PtSeS (space group P3m1) | r²SCAN+rVV10 (remark: doubtful: it includes the strain energy of another functional's geometry) | formation energy referenced to the P-3m1 phases of PtSe2 and PtS2 11.83 meV/atom